Simulation summary

a single Cu adatom on Ru(0001) by RPBE (remark: the same calculation in r2SCAN+rVV10 missed its lab check on barriers) => hopping diffusion barrier in the easiest direction 0.101 eV
Si(110), with one H on each top Si atom, etch step (*Si)(*SiH)SiF2 + HF(g) + HF(g) → (*SiH)SiF3 + *SiH + HF(g) (HF breaking the Si-Si back bond, with a second HF as the proton's relay; once the site has reacted with 1 HF), 1.25 nm² cell by transition-state theory on r2SCAN+rVV10 (remark: this method missed its lab check on barriers; a higher saddle may lie on the way) => log10 of the rate constant of crossing the barrier in s⁻¹ (from the adsorbed state, 25 °C) -8.4, log10 of the rate constant of crossing the barrier in s⁻¹ (from the adsorbed state, 250 °C) 0.5, log10 of the rate constant of crossing the barrier in s⁻¹ (from the adsorbed state, 600 °C) 5.2
C + Hf system (two neutral atoms in free space), lowest electronic state found, relative to the separate atoms by scalar-relativistic CCSD(T) (remark: not checked against measurements; lacks spin-orbit coupling, which matters here) => interaction energy (0.8 Å apart) 120.3 eV, interaction energy (0.9 Å apart) 69.23 eV, interaction energy (1 Å apart) 39.61 eV, interaction energy (1.2 Å apart) 11.45 eV, interaction energy (1.3 Å apart) 4.944 eV, interaction energy (1.4 Å apart) 0.812 eV
amorphous Al2O3 on an amorphous InGaZnO4 substrate, added Cl atom (bonded to 3 Al at 2.26 to 2.44 Å; 5.2 Å into the amorphous Al2O3 from the interface) at an O vacancy with added Cl (charge +1; 5.2 Å into the amorphous Al2O3 from the interface) in a stack by r2SCAN ΔSCF on HSE06 geometries (remark: atoms' shifts narrowly missed their lab check; one small model of the interface) => core-level Cl 2p3/2 binding energy (from the valence band maximum of amorphous InGaZnO4, calibrated to one measured line) 198.56 eV